Zn3PdGa2Al3 [P-62m] / LDA (remark: doubtful: it includes the strain energy of another functional's geometry) / formation energy from the elements -0.15 eV per atom
MgNbVO$_6$ [No. 8] / r²SCAN / cell volume per atom 11.7 Å^3/atom
La$_3$Li$_2$Sn$_2$ [No. 71] / MACE-MPA-0 (machine-learned potential) / cell volume per atom 29.4 Å^3/atom
TiMnIr$_6$ [No. 187] / rev-vdW-DF2+SOC / calculated band-gap energy 0.00 eV
Nb$_3$Mo$_3$PbGe [No. 146], [0001] axis strained uniaxially by +2% / OFR2 / density of states within about 0.2 eV of the Fermi energy 0.449 states/eV per atom
BaYCrNiO$_5$ [No. 99] / r²SCAN / net magnetic moment μ 0.33 μ_B/atom
Sr2PdH4 [I4/mmm] / HSE06 (remark: doubtful: it includes the strain energy of another functional's geometry) / formation energy from the elements -0.62 eV per atom
WMo$_2$ [No. 2], at 15 GPa / optPBE-vdW / density of states within about 0.2 eV of the Fermi energy 0.584 states/eV per atom